* LiGeNO (R3m): DFT-PBEsol bulk modulus 105 GPa
* Hf₂GeSiO₈ (Cmm2): MACE-MPA-0 (machine-learned potential) bulk modulus 208 GPa
* Au₃Tl₂InO₆ (C2/m): DFT-PBEsol bulk modulus 114 GPa
* SrYZn (I4/mmm): DFT-PBEsol bulk modulus 31 GPa
* MgHgZn₂Se₄ (P-4m2): PET-OMAD-S+D3(BJ) (machine-learned potential) bulk modulus 59 GPa
* TiIr₂In (I4/mmm): DFT-PBEsol bulk modulus 233 GPa
* Y₂TiInN (P4/mmm): SevenNet-0 (machine-learned potential) bulk modulus 101 GPa
* RbLiTeCl₆ (P312): PBEsol+D3 (remark: doubtful: it relaxed to a cell whose proportions differ from the given one's by over 8%) bulk modulus 16 GPa